Calculated properties

Crystal & Symmetry & System & Theory & Remark & Result & measured \\
\hline
monoclinic Li$_{2}$Ba$_{2}$SrCaSi$_{2}$N$_{6}$ & No. 15 & - & r2SCAN meta-GGA & - & magnetization M 0.0 μB per atom & - \\
rhombohedral AlRhO$_{3}$ & No. 161 & - & TASK & - & computed energy difference ΔE$_{g}$ between the smallest direct and fundamental band gaps in TASK 0.10 eV & - \\
hexagonal BaPt$_{2}$Sn & No. 194 & - & r2SCAN meta-GGA & - & volume 26 Å^3/atom & - \\
monoclinic MnIn$_{23}$As$_{8}$Se$_{23}$Br & No. 8 & (110) slab & r2SCAN+rVV10 & perhaps lowered by a distortion & E$_{surf}$ 0.6 J/m2 & - \\
tetragonal FeGa & No. 123 & - & OFR2 & - & maximum atomic magnetic moment μ$_{max}$ 2.33 Bohr magnetons; spontaneous magnetization 0.00 T; magnitude of the spin polarization at the Fermi level 0.00 %; min(E$_{non}$-FM) − E$_{FM}$ -96 meV per magnetic atom & - \\
cubic KLiBaCaH$_{6}$ & No. 216 & - & r2SCAN meta-GGA & - & volumetric mass density 2.54 g/cc; cohesive energy 2.55 eV per atom & - \\
Pb4Nb3Se6 & P31m & - & r2SCAN+rVV10 & - & volumetric mass density 7.82 g/cc; energy relative to the most stable decomposition products 94 meV atom⁻¹; cohesive energy 4.45 eV per atom; N(E$_{F}$) 0.41 per eV per atom & - \\
Bi2TeS2 & R3m & - & rev-vdW-DF2 & - & magnetization M 0.0 μB per atom & - \\
monoclinic LiCa$_{2}$Mg$_{2}$AlN$_{4}$ & No. 12 & - & r2SCAN meta-GGA & - & heat of formation -1.1 eV per atom & - \\
triclinic Li$_{3}$SrAlO$_{4}$ & No. 2 & - & r2SCAN meta-GGA & - & heat of formation -2.7 eV per atom & - \\
spinel ZFO & No. 227 & - & r2SCAN+U & - & heat of formation -1.7 eV per atom & formation enthalpy = -1169.4 kJ/mol \\
stannite Ag2CdGeSe4 & I-42m & - & r2SCAN+rVV10 & - & modulus of rigidity 12 GPa; Young's modulus 34 GPa & - \\
double perovskite Sr$_{2}$ScSbO$_{6}$ & No. 14 & - & HSE06 hybrid DFT & - & computed direct band gap 5.71 eV; computed electronic band gap E$_{g}$ with SOC included 5.71 eV & - \\
trigonal Ir$_{2}$Si & No. 164 & - & r2SCAN+rVV10 & - & bulk modulus K 295 GPa & - \\
monoclinic Sr$_{2}$C$_{3}$ & No. 12 & - & r2SCAN meta-GGA & - & modulus of rigidity 21 GPa; Young's modulus 58 GPa & - \\
Cu2S & Cmcm & element: Cu, temperature: 600, vacancies: 0 & PET-MAD corrected by r2SCAN, by classical dynamics & - & log₁₀ of the 600 K Cu self-diffusivity D* (defect-free lattice, may be an upper limit) -5.02 log₁₀ of cm²/s; Arrhenius activation energy of copper diffusivity in the pristine bulk crystal from MD simulations using a DFT-corrected machine-learning potential 0.19 eV & - \\
Fe4RhPt4B & P1 & - & r2SCAN meta-GGA & - & heat of formation -0.2 eV per atom & - \\
monoclinic thallium gallium telluride & No. 15 & - & HSE06 hybrid DFT & - & heat of formation -0.4 eV per atom & - \\
tetragonal Tl$_{4}$BeAl$_{4}$Si$_{2}$S$_{13}$ & No. 120 & P substituting for S & the study of a defect (r2SCAN, against HSE06's band edges, with one trapped carrier's self-interaction removed) & - & ΔE$_{f}$ of the defect at midgap under optimal growth conditions for its formation 0.43 eV & - \\
orthorhombic Na$_{2}$Th$_{2}$Ir$_{5}$Si$_{5}$ & No. 38 & - & r2SCAN+rVV10 & - & magnetization M 0.0 μB per atom & - \\
Cu13NiO8 & Cm & - & r2SCAN meta-GGA & the magnetic order is undecided & magnetization M 0.1 μB per atom & - \\
hexagonal HfWNi$_{6}$ & No. 194 & - & r2SCAN meta-GGA & - & bulk modulus K 233 GPa & - \\
tetragonal Ba$_{4}$Zr$_{3}$O$_{8}$Se$_{2}$ & No. 139 & - & r2SCAN meta-GGA & - & magnetization M 0.0 μB per atom & - \\
tetragonal Pt$_{3}$Ge & No. 140 & - & r2SCAN meta-GGA & - & heat of formation -0.3 eV per atom & - \\
hexagonal Lu$_{2}$OsAl$_{3}$ & No. 194 & (20$\bar{2}$1) slab & r2SCAN meta-GGA & - & E$_{surf}$ 1.8 J/m2 & - \\
tetragonal GaB$_{3}$As$_{4}$ & No. 121 & H interstitial & r2SCAN+rVV10, against HSE06's band edges & - & defect donor level below the conduction band edge 0.90 eV; acceptor energy level E$_{A}$ measured from the top of the valence band 0.56 eV; energy separation between the deepest defect level and the nearest band edge 0.56 eV; ΔE$_{form}$(H_i, q = +1) at the VBM 2.09 eV & - \\
rhombohedral Ti$_{3}$Mo$_{2}$Ru$_{2}$ & No. 166 & - & r2SCAN meta-GGA & - & bulk modulus K 221 GPa & - \\
orthorhombic K$_{2}$MgTiS$_{4}$ & No. 70 & - & HSE06 hybrid DFT & - & computed direct band gap 3.25 eV & - \\
Cu2Ti5O12 & P21/c & (100) surface & r2SCAN+U+rVV10 & - & E$_{surf}$ 0.8 J/m2 & - \\
orthorhombic Zr$_{2}$Si$_{3}$ & No. 51 & - & r2SCAN meta-GGA & - & volume 17 Å^3/atom & - \\
tetragonal BaHfN$_{2}$ & No. 129 & - & r2SCAN+rVV10 & - & volume 18 Å^3/atom & - \\
trigonal Sr$_{9}$Lu$_{3}$ScGa$_{2}$O$_{18}$ & No. 165 & gap: HSE06, wavelength: 589, thickness: 500 & r2SCAN with independent particles and HSE06's gap, where absorption reaches 1 per μm & - & photon energy at which the absorption coefficient reaches 1 μm⁻¹ 5.20 eV & - \\